{"formula": "ZnMoO4", "sg": "No. 88", "xc": "DFT (LDA)", "mean high-frequency relative permittivity": 5.438, "n∞ (orientational average)": 2.332, "birefringence (ne − no)": -0.201}
{"formula": "ordered YIn0.5Ga0.5N2", "sg": "No. 38", "xc": "DFT-PBEsol", "remark": "doubtful", "mean high-frequency relative permittivity": 7.342, "n∞ (orientational average)": 2.710}
{"formula": "SbTlF6", "sg": "No. 148", "xc": "DFT-PBEsol", "mean high-frequency relative permittivity": 2.049, "n∞ (orientational average)": 1.431, "birefringence (ne − no)": 0.008}
{"formula": "Sc3In3GaN7", "sg": "No. 160", "case": "(0001) biaxial strain, ε∥ = +1%, ε⊥ = 0", "xc": "DFT-PBEsol", "remark": "doubtful", "mean high-frequency relative permittivity": 10.40, "n∞ (orientational average)": 3.225}